DFT results

tricalcium aluminate (space group #139), (001) slab, sites: 1; the study of adsorption in the RPA (on RPBE's orbitals and r²SCAN's structures); adsorption energy of F in the RPA: 1.43 eV
CdCa2SrO4 (space group #65), (201) slab, sites: 1; the study of adsorption in the RPA (on RPBE's orbitals and r²SCAN's structures); adsorption energy of F in the RPA: 0.84 eV
B19 WIr (space group Pmma), (001) surface, sites: 1; RPA, on RPBE's structures; adsorption energy of F in the RPA: -0.27 eV
Al8BC5 (space group R-3m), (0001) surface, sites: 1; RPA, on RPBE's structures; adsorption energy of F in the RPA: -0.27 eV
Sr3Hf2O7 (space group Cmc21), (100) surface, sites: 1; the study of adsorption in the RPA (on RPBE's orbitals and r²SCAN's structures); adsorption energy of F in the RPA: 0.70 eV